Simulation summary

crystal; symmetry; system; functional; remark; result
orthorhombic MoN3Ti2; Immm; -; SevenNet-l3i5 (machine-learned potential); -; volume per atom 9.8 Å3/atom
orthorhombic Mg5O6Zn; Cmmm; -; GGA-PBEsol; -; orientationally averaged effective hole mass (harmonic average) 0.824 m0
cubic ClCsO4; -; -; GGA-PBE; doubtful; orientationally averaged effective hole mass (harmonic average) 4.233 m0
tetragonal MoN4NbTi2; P4/mmm; at a pressure of 6 GPa; GGA-PBEsol; -; "unit-cell parameter a 3.010 Å; lattice parameter c 8.485 Å; crystallographic density D_x 7.360 g/cm^3; mean NN distance 2.103 Å; minimum first-shell distance around Ti 2.075 Å; maximum distance from Ti to its first-shell neighbors 2.168 Å"
perovskite-type rubidium niobate; Amm2; -2.4% axial strain in the [001] direction; PBE0; -; calculated minimum direct band gap 4.840 eV
InAl3P2As2; R3m; -2.25% biaxial strain in the (0001) plane; GGA-PBEsol; -; "orientationally averaged effective hole mass (harmonic average) 0.281 m0; strain energy E_s 12.00 meV/atom; ⟨σ_∥⟩ (tension positive) -3.814 GPa"
trigonal S4SnW; P-3m1; -; HSEsol; -; calculated bandgap 0.19 eV
2H-tin(IV) sulfide; -; biaxially strained by +1.6% in the (0001) plane, cell otherwise fixed; DFT-LDA; -; m_e* 0.38 m0
rhombohedral MgS4SeZn4; R3m; -; GGA-PBE; -; "unit-cell parameter a 3.915 Å; lattice parameter c 48.38 Å; crystallographic density D_x 3.825 g/cm^3; mean NN distance 2.387 Å; minimum first-shell distance around Mg 2.466 Å; maximum distance from Mg to its first-shell neighbors 2.499 Å"
monoclinic Mo5N6Nb; C2/m; +3% axial strain in the [001] direction; PET-OMat-S (machine-learned potential); -; "strain energy E_s 16.40 meV/atom; uniaxial normal stress (compression negative) 16.74 GPa"
rhombohedral ordered Cs0.75Rb1.25O; R3m; -; RPBE; -; lowest zone-center optical phonon frequency (negative if imaginary) 41.59 cm⁻¹
trigonal ordered Sn0.125Ge0.75Si0.125; P3m1; -; DFT-LDA; -; density of states within about 0.2 eV of the Fermi energy 0.060 states/eV per atom
CoNiGeSi; P21; -1.2% uniaxial strain along [100]; DFT-LDA; -; density of states within about 0.2 eV of the Fermi energy 0.479 states/eV per atom
tetragonal GeSc2Se4; I-4m2; -; GW (G₀W₀@PBEsol); -; calculated bandgap 1.48 eV
B2 AlIr; Pm-3m; -; GGA-PBEsol; doubtful; "density of states within about 0.2 eV of the Fermi energy 0.268 states/eV per atom; Fermi-surface average of v_F 4.582 10⁵ m/s"
monoclinic O5WZr; Pm; -; r2SCAN meta-GGA; -; orientationally averaged effective hole mass (harmonic average) 1.937 m0
orthorhombic CN2Nb2W; Ima2; -; DFT-LDA; doubtful: it includes the strain energy of another functional's geometry; relative energy vs. Amm2 ordering 5.433 meV/atom
KTiPCl; R3m; -4.5% uniaxial strain along [0001], other dimensions held; PET-OMat-S (machine-learned potential); -; "strain energy E_s 11.39 meV/atom; uniaxial normal stress (compression negative) -3.579 GPa"
ZrNbSi2; Pmmm; -; optB88-vdW; doubtful: it includes the strain energy of another functional's geometry; formation enthalpy -0.34 eV per atom
orthorhombic BaBr3Cs; Pnma; -; GGA-PBE; -; volume per atom 47.3 Å3/atom
hexagonal tungstic oxide; P6/mmm; -1.6% axial strain in the [0001] direction; GGA-PBEsol; -; "strain energy E_s 7.823 meV/atom; uniaxial normal stress (compression negative) -10.24 GPa"
trigonal HgNSbTi; P3m1; -; MS2; doubtful; density of states within about 0.2 eV of the Fermi energy 0.119 states/eV per atom
orthorhombic O6Si2Zr; C222; biaxially strained by +4.5% in the (010) plane; rigid-ion Morse (force field); -; "strain energy E_s 24.52 meV/atom; ⟨σ_∥⟩ (tension positive) 4.951 GPa"
tetragonal BrCuMgP; P4/mmm; -; PBEsol+SOC; -; "density of states within about 0.2 eV of the Fermi energy 0.615 states/eV per atom; Fermi-surface average of v_F 4.148 10⁵ m/s"